First-principles data

With r²SCAN+rVV10, we obtain for an N atom (bonded to 2 H and N, and to Si of the surface; donating 2 H bonds to N) of intact adsorbed N2H4 on adsorbate-free β-Si3N4(0001) (areal coverage of 0.67 per square nanometer) (remark: the surface is metastable, as it has a lower form) a distance from N to its nearest bonded H neighbour of 1.03 angstrom, a maximum N–H bond length of 1.05 angstrom, a d_N-N of 1.46 angstrom, a d(N–Si_surf) of 1.84 angstrom, a shortest donated H···N hydrogen-bond length of 1.79 angstrom and a vertical position with respect to the top non-H surface atom prior to adsorption of 1.1 angstrom.
With r²SCAN+rVV10, we obtain for an N atom (in a molecule with no bond to the surface; bonded to 3 H; accepting an H bond from O, donating an H bond to O) of intact adsorbed NH3 on Si(100)-2×1 surface saturated with H–Si–Si–OH dimers, all oriented the same way within a row (areal coverage of 0.85 per square nanometer) (remark: the surface is metastable, as it has a lower form) a distance from N to its nearest bonded H neighbour of 1.01 angstrom, a maximum N–H bond length of 1.02 angstrom, an accepted H-bond length (H···acceptor, O donor) of 1.65 angstrom, a H-bond distance between its own H and the accepting O atom of 2.02 angstrom and a vertical position with respect to the top non-H surface atom prior to adsorption of 0.8 angstrom.